NaLiTa2O6 (space group R3) by mBJ => orientationally averaged effective hole mass (harmonic average) 3.443 m_e
ScGaN2 (space group P3m1), +3% biaxial strain in the (11-20) plane by GLLB-SC (remark: doubtful) => orientationally averaged effective hole mass (harmonic average) 0.965 m_e
cadmium pyroantimonate (space group C2/m, no. 12) by PW91 => orientationally averaged effective hole mass (harmonic average) 2.159 m_e
CdIn2Se2Te2 (space group C2) by PBEsol+D3(BJ) => orientationally averaged effective hole mass (harmonic average) 0.129 m_e, arithmetic mean of the Voigt and Reuss shear moduli 16.21 GPa, Young's modulus E in the Hill approximation 42.57 GPa, Poisson's ratio (Voigt–Reuss–Hill average) 0.313, longitudinal sound velocity vl (polycrystalline) 3.167 km s⁻¹